At the DFT-PBEsol level, a Sc substitutional on Al (Sc_Al) (site 3 of 4) in Al2GaN3 in P3m1 (substitution level 1/16) shows a substitution energy of 0.1 eV.